ordered Hf0.5Zr0.5O2 (Pc), substitutional Ti on the Hf site (TiHf), polar orthorhombic phase, Hf and Zr in alternate (001) planes, charge +2, spin 1, about C1 symmetry, nucleus: Hf with 7 O at 2.11 to 2.22 Å, 3.28 Å from the atom with the most spin
functional: HSE06
remark: hardly checked against measurements for such a metal; a lower, rearranged state exists; the isotropic part lacks core polarization
Hf-177 isotropic HFCC: -7.18 MHz
axial hyperfine constant b of hafnium-177 with A∥ = a + 2b: -0.27 MHz

monoclinic HfO2, N-F pair (NO–FO), charge +1, spin 1/2, on the O site with 3 Hf at a mean 2.08 Å and the O site with 3 Hf at a mean 2.08 Å, about C1 symmetry, nucleus: Hf with 6 O at 2.03 to 2.24 Å and 1 N at 2.18 Å, 2.18 Å from the atom with the most spin
functional: PBEsol on HSE06 geometries
remark: this charge is never the stable one; the isotropic part lacks core polarization
Hf-177 isotropic HFCC: -16.6 MHz
axial hyperfine constant b of hafnium-177 with A∥ = a + 2b: -0.29 MHz

HfSiO4 (I41/amd), vacancy of Si, charge -3, spin 1/2, about Cs symmetry, nucleus: Hf with 8 O at 1.97 to 2.42 Å, 2.13 Å from the atom with the most spin
functional: PBEsol on HSE06 geometries
remark: this charge is never the stable one; the isotropic part lacks core polarization
Hf-177 isotropic HFCC: 2.63 MHz
axial hyperfine constant b of hafnium-177 with A∥ = a + 2b: 1.58 MHz